## half-Heusler BiCoZr, -1.5% [110] uniaxial strain
GGA-PBEsol results
lowest optical phonon frequency at Γ (imaginary shown as negative): 177.4 1/cm
mean electronic dielectric constant ε∞: 20.04
mean long-wavelength refractive index: 4.476

## Bi2Ge2STe4 (Cm)
PET-OMAD-S (machine-learned potential) results
lowest optical phonon frequency at Γ (imaginary shown as negative): -137.0 1/cm

## MgGa2P2 (R-3m), on the lattice of MgGa2As2
GGA-PBE results
lowest optical phonon frequency at Γ (imaginary shown as negative): 78.45 1/cm

## O2SnZn (R3m)
GGA-PBE results
lowest optical phonon frequency at Γ (imaginary shown as negative): 58.47 1/cm

## Al2CoO4 (Fd-3m), +2.4% (001) biaxial strain
PET-OMat-S (machine-learned potential) results
lowest optical phonon frequency at Γ (imaginary shown as negative): 175.6 1/cm

## SiGe (P3m1), +1% biaxial strain in the (0001) plane
GGA-PBEsol results
lowest optical phonon frequency at Γ (imaginary shown as negative): 55.71 1/cm

## t-Se, biaxially strained by +1.6% in the (10-10) plane, cell otherwise fixed
PBEsol+D3(BJ) results
lowest optical phonon frequency at Γ (imaginary shown as negative): 122.5 1/cm

## AlVZn2 (P4/mmm)
LDA results
lowest optical phonon frequency at Γ (imaginary shown as negative): 167.7 1/cm